DFT results

Within PBEsol+D3(BJ), Zn3STe2 in C222 (remark: doubtful: the gap is so narrow that the bands may be inverted) is found to have a hole mass (harmonic mean over directions) of 0.339 m_e.
Within DFT (LDA), ZrSnPtS₆ in P3m1 (-0.5% (0001) biaxial strain) is found to have a hole mass (harmonic mean over directions) of 1.443 m_e.
MgHgS₂ in P3m1 was studied in SCAN+rVV10, where its hole mass (harmonic mean over directions) equals 0.357 m_e.
Within rVV10, CBr₃F₃Ge in C2/m is found to have a hole mass (harmonic mean over directions) of 1.845 m_e.
Within DFT (LDA), C₄H₈N₁₀O₈ in P-1 (remark: doubtful) is found to have a hole mass (harmonic mean over directions) of 5.011 m_e.
Within DFT (LDA), SnGeSi₃ in C2/m is found to have a hole mass (harmonic mean over directions) of 0.132 m_e.
Within hybrid DFT (HSE06), CsRbPtCl4Br2 in I-4m2 (remark: doubtful) is found to have a hole mass (harmonic mean over directions) of 1.748 m_e.
C2H18CdN2O12S2 in P-1 (at 1 GPa) was studied in TASK (remark: doubtful), where its hole mass (harmonic mean over directions) equals 3.598 m_e.
Within r2SCAN+D3(BJ), C₄Cl₆ in C2/m (P = 1.5 GPa) is found to have a hole mass (harmonic mean over directions) of 1.727 m_e.
Within DFT (PBEsol), Ba₂Ag₂ZnO₂Se₂ in I4/mmm is found to have a hole mass (harmonic mean over directions) of 0.246 m_e, a shear modulus (Hill average) of 36.12 GPa, a Young's modulus (Hill average) of 92.75 GPa, an elastic constant C11 of 126.2 GPa and an elastic constant C12 of 72.20 GPa.
Within rev-vdW-DF2, Ca2CN2H2 in P-3m1 is found to have a hole mass (harmonic mean over directions) of 1.455 m_e, a shear modulus (Hill average) of 16.19 GPa, a Young's modulus (Hill average) of 44.47 GPa, an elastic constant C11 of 93.63 GPa and an elastic constant C12 of 30.48 GPa.
MgZrTe₂ in P6₃/mmc (P = 2 GPa) was studied in DFT (PBEsol) (remark: doubtful: the gap is so narrow that the bands may be inverted), where its hole mass (harmonic mean over directions) equals 0.695 m_e.
Sr₂SnS₃ in C2/c was studied in PBEsol+D3, where its hole mass (harmonic mean over directions) equals 0.917 m_e.
Na₂ThSb₂ in P-3m1 (+0.75% shear, axes [1-100] and [11-20]) was studied in SOGGA11 (remark: doubtful), where its hole mass (harmonic mean over directions) equals 0.384 m_e.
Mg₂Zn₃O₅ in Imm2 was studied in DFT (r2SCAN) (remark: doubtful), where its hole mass (harmonic mean over directions) equals 0.917 m_e.
LiVPtHg in F-43m was studied in optB88-vdW, where its hole mass (harmonic mean over directions) equals 0.234 m_e, its shear modulus (Hill average) equals 25.18 GPa, its Young's modulus (Hill average) equals 70.98 GPa, its elastic constant C11 equals 142.8 GPa and its elastic constant C12 equals 125.1 GPa.
Al4ZrGeS10 in Amm2 (+1% biaxial strain in the (100) plane, other dimensions held) was studied in TASK, where its hole mass (harmonic mean over directions) equals 0.570 m_e.
Within vdW-DF3-opt1, vacancy-ordered double perovskite Cs₂PtCl₆ (uniaxially strained by +0.8% along [110]) (remark: doubtful) is found to have a hole mass (harmonic mean over directions) of 3.104 m_e.
Within DFT (r2SCAN), CuAlC₄N₄ in P-43m (remark: doubtful) is found to have a hole mass (harmonic mean over directions) of 4.787 m_e.
Within DFT (LDA), Bi₄S₃Te₃ in Cm (+3% (0001) biaxial strain) (remark: doubtful: the gap is so narrow that the bands may be inverted) is found to have a hole mass (harmonic mean over directions) of 0.345 m_e.
SrLa2PbO6 in R-3 (on the lattice of CaLa2PbO6) was studied in DFT (PBEsol), where its hole mass (harmonic mean over directions) equals 1.005 m_e and its median energy of the optical transitions equals 7.523 eV.
Rb5RhTeO2 in P4/mmm was studied in DFT (PBEsol) (remark: doubtful), where its hole mass (harmonic mean over directions) equals 3.356 m_e.
Within rev-vdW-DF2, BaB₂O₃F₂ in P31m (with the lattice vectors of PbB₂O₃F₂) is found to have a hole mass (harmonic mean over directions) of 1.940 m_e.
KLaHf2O6 in P4/mmm was studied in DFT (r2SCAN) (remark: doubtful), where its hole mass (harmonic mean over directions) equals 1.542 m_e.
ZnAl₄As₄S in R3m (-3.6% biaxial strain in (0001), no Poisson relaxation) was studied in DFT (PBEsol), where its hole mass (harmonic mean over directions) equals 0.320 m_e, its energy relative to the unstrained cell equals 34.19 meV/atom and its mean in-plane stress, positive in tension equals -7.394 GPa.
Within rev-vdW-DF2, CO2 in Pa-3 (-1.5% uniaxial strain along [110]) (remark: doubtful) is found to have a hole mass (harmonic mean over directions) of 4.391 m_e.
C₁₀H₄Cl₂N₂S in P-1 (P = 1.5 GPa) was studied in rVV10 (remark: doubtful), where its hole mass (harmonic mean over directions) equals 1.267 m_e.
Within DFT (PBEsol), Pb₂Al₂O₅ in Immm is found to have a hole mass (harmonic mean over directions) of 1.906 m_e.
coesite (SiO₂) (-2% (100) biaxial strain) was studied in mBJ, where its hole mass (harmonic mean over directions) equals 3.572 m_e.
Within MGGAC, AgBi3O6 in P2/m (remark: doubtful) is found to have a hole mass (harmonic mean over directions) of 2.982 m_e.
Within TASK, Sr₂Ta₂O₇ in Cmc2₁ (remark: doubtful) is found to have a hole mass (harmonic mean over directions) of 1.848 m_e.
CSe₂ in P4₂/mnm (P = 6 GPa) was studied in DFT (LDA) (remark: doubtful), where its hole mass (harmonic mean over directions) equals 0.410 m_e.